Computed values

According to DFT-PBEsol, a neutral Nb-on-Hf antisite (site 1 of 2) in Hf3NbTi2C6 [C2/m] (24-atom cell) has a density of states N(E) averaged over approximately E_F ± 0.4 eV of 0.242 states/eV per atom.

At the DFT-HSE06 level, SnGe7Se7Te [Pmm2, orthorhombic] shows a computed widest band gap in the vicinity of the Fermi level of 0.273 eV and a computed highest occupied to lowest unoccupied eigenvalue gap of 0.273 eV.

According to DFT (LDA), Be12W [I4/mmm, tetragonal] has a density of states N(E) averaged over approximately E_F ± 0.4 eV of 0.150 states/eV per atom.

According to DFT-PBEsol, a neutral calcium vacancy defect (4-fold site) in Ca5TaN4F2 [Amm2, orthorhombic] (36-atom cell) (remark: doubtful: a missing or small moment may come from starting with too little spin, or none) has a density of states N(E) averaged over approximately E_F ± 0.4 eV of 0.092 states/eV per atom.

At the r²SCAN+SOC level, gallium replacing palladium in TaPd2 [Immm, orthorhombic] (1 in 18) shows a density of states N(E) averaged over approximately E_F ± 0.4 eV of 0.527 states/eV per atom.

At the PBEsol+D3 level, Ca2AlSi [Amm2, orthorhombic] (remark: doubtful: it includes the strain energy of another functional's geometry) shows a formation energy from the elements of -0.4 eV/atom.

At the TASK level, lead replacing sodium in CsNa2TaS4 [I-42m, tetragonal] (1 in 8) shows a net magnetic moment of the simulation cell (spin only) of 1 μB and a maximum site-projected spin moment of 0.195 μB.

According to DFT-r2SCAN, cadmium replacing indium in Cu2TlInS4 [I-4, tetragonal] (1 in 4) has a substitution energy of 0.4 eV.

According to DFT-PBEsol, Ta4Al5 [I4/mmm, tetragonal] has a V/N of 16 Å^3/atom.

At the DFT-PBEsol level, yttrium replacing barium in BaCu [R-3m, rhombohedral] (1 in 14) shows a density of states N(E) averaged over approximately E_F ± 0.4 eV of 0.785 states/eV per atom.

At the DFT-HSE06 level, the (100) surface of Rb2AgPS4 [P-1, triclinic] (11.5 Å film) shows an E_vac − E_CBM of 1.4 eV.

At the r²SCAN+rVV10 level, TiW2CrN2 [P4mm, tetragonal] (remark: doubtful: it includes the strain energy of another functional's geometry) shows a formation energy from the elements of -0.7 eV/atom.

At the optB88-vdW level, calcium replacing barium in BaCoSi2 [Pmmn, orthorhombic] (1 in 8) (remark: doubtful: it includes the strain energy of another functional's geometry) shows a substitution energy of 0.3 eV.

At the r²SCAN+D3(BJ) level, a sheet of Sn3Se2S4 [P-1, triclinic] (1 layer) (remark: doubtful) shows a directionally averaged hole effective mass (harmonic mean) of 0.470 m_e.

According to r²SCAN+rVV10, bromine replacing sulfur (site 2 of 3) in Zr2S3Te [C2/m, monoclinic] (1 in 18) has a substitution energy of 0.2 eV.

According to AM05, Cd substituting for Al in fluorite-type PtAl2 [Fm-3m] (1 in 16) (remark: doubtful: it includes the strain energy of another functional's geometry) has a substitution energy of 1.1 eV.